When NiCrF6 (space group R-3, No. 148) is calculated with PET-OMat-S (machine-learned potential) (remark: without LO-TO splitting), the highest-frequency Γ mode without LO–TO splitting is 614 cm^-1.